Calculated properties

According to PBE+D3(BJ), Sn substituting for Bi in Cu2Bi2Al2S3Cl8 (P63/m) (1 in 4) has a lattice constant a of 6.519 angstrom, a c of 23.08 angstrom, an average distance from the impurity site to the 3 nearest atoms of 2.824 angstrom and a change in average atomic volume of -0.214 %. According to r²SCAN, As_Ge in monoclinic ordered Ge0.125Si0.875 (Pm, monoclinic) (1 in 4) has a lattice constant a of 6.350 angstrom, a b-axis lattice constant of 3.844 angstrom, a c of 6.683 angstrom, an average distance from the impurity site to the 4 nearest atoms of 2.430 angstrom and a change in average atomic volume of 0.001 %. At the PBE+D3(BJ) level, Sb substituting for W in NbWS4 (P-6m2) (1 in 4) shows a lattice constant a of 3.306 angstrom, a c of 11.87 angstrom, an average distance from the impurity site to the 6 nearest atoms of 2.571 angstrom and a change in average atomic volume of 4.160 %. According to PBEsol, trigonal ordered In0.5Ga0.5N (P3m1, trigonal) (under +1% of biaxial strain in the (0001) plane (on the ordered crystal's own axes)) has a lattice constant a of 3.388 angstrom and a c of 5.468 angstrom. At the LDA level, N_O (site 6 of 6) in orthorhombic ordered Hf0.25Zr0.75O2 (Pmm2, orthorhombic) (1 in 16) shows a lattice constant a of 3.595 angstrom, a b-axis lattice constant of 7.119 angstrom, a c of 5.068 angstrom, an average distance from the impurity site to the 10 nearest atoms of 2.422 angstrom and a change in average atomic volume of 0.607 %. At the PBEsol level, Sn_Sb in tetragonal ordered In0.5Al0.5Sb (P-4m2, tetragonal) (1 in 16) shows a lattice constant a of 4.465 angstrom, a c of 6.376 angstrom, an average distance from the impurity site to the 4 nearest atoms of 2.707 angstrom and a change in average atomic volume of -0.034 %. At the r²SCAN level, beta-Si3N4 (P6_3/m, hexagonal) shows a lattice constant a of 7.605 angstrom and a c of 2.905 angstrom. Experimentally, Si3N4 (P63/m) has a = 7.608, c = 2.911 Å (hexagonal, 298 K, hexagonal form with the shorter c axis). According to PBEsol, orthorhombic silver copper oxide AgCu3O2 (Cmce, orthorhombic) has a lattice constant a of 5.686 angstrom, a b-axis lattice constant of 6.955 angstrom, a c of 8.368 angstrom, a density ρ of 6.634 g/cm^3, a nearest-neighbor distance averaged over all atoms of 1.874 angstrom and a shortest nearest-neighbor distance of 1.814 angstrom. According to r²SCAN, monoclinic calcium cadmium oxide Ca5CdO6 (P2/m, monoclinic) has a lattice constant a of 5.867 angstrom, a b-axis lattice constant of 3.395 angstrom, a c of 8.282 angstrom, a density ρ of 4.115 g/cm^3, a nearest-neighbor distance averaged over all atoms of 2.385 angstrom and an average distance from Cd to its 6 nearest neighbors of 2.409 angstrom. At the LDA level, Ag_Zn (site 3 of 3) in monoclinic ordered Mg0.4Zn0.6O (Cm, monoclinic) (1 in 9) shows a lattice constant a of 10.62 angstrom, a b-axis lattice constant of 3.215 angstrom, a c of 7.851 angstrom, an average distance from the impurity site to the 4 nearest atoms of 2.170 angstrom and a change in average atomic volume of 1.758 %. According to PBE+D3(BJ), 3R-NbS2 has a lattice constant a of 3.299 angstrom, a c of 17.64 angstrom, a density ρ of 4.703 g/cm^3, a nearest-neighbor distance averaged over all atoms of 2.465 angstrom and a mean interlayer spacing ⟨d⟩ of 5.881 angstrom. In the lab, it shows a = 3.34, c = 17.86 Å and a density of 4.4 g/cm³ (rhombohedral, 298 K). According to r²SCAN, As substituting for Ge in Ca2Ge (Pnma) (25% As) has a lattice constant a of 7.649 angstrom, a b-axis lattice constant of 4.801 angstrom, a c of 9.096 angstrom, an average distance from the impurity site to the 9 nearest atoms of 3.226 angstrom and a change in average atomic volume of -0.096 %. At the r²SCAN+D3(BJ) level, monoclinic WMoS3Se (Cm, monoclinic) shows a lattice constant a of 12.67 angstrom, a b-axis lattice constant of 3.203 angstrom, a c of 5.546 angstrom, a density ρ of 6.781 g/cm^3, a nearest-neighbor distance averaged over all atoms of 2.421 angstrom and a lattice parameter β (conventional cell) of 98.21 deg. At the PBE+D3(BJ) level, Bi substituting for Hf (site 2 of 2) in Hf3ZrSe8 (P2/m) (1 in 6) shows a lattice constant a of 6.013 angstrom, a b-axis lattice constant of 7.539 angstrom, a c of 6.538 angstrom, an average distance from the impurity site to the 6 nearest atoms of 2.882 angstrom and a change in average atomic volume of 1.820 %. According to rev-vdW-DF2, rhombohedral GeSb2SeTe3 (R3m, rhombohedral) has a lattice constant a of 4.218 angstrom, a c of 40.74 angstrom, a density ρ of 6.172 g/cm^3, a nearest-neighbor distance averaged over all atoms of 2.955 angstrom and a mean interlayer spacing ⟨d⟩ of 13.58 angstrom. According to PBEsol, Pt_Pd in fcc Pd (1 in 27) has a lattice constant a of 3.876 angstrom, an average distance from the impurity site to the 12 nearest atoms of 2.742 angstrom and a change in average atomic volume of 0.096 %.